DFT results

Cu2Pt3W in P4/mmm; GGA-PBEsol; formation energy from the elements: -0.22 eV/atom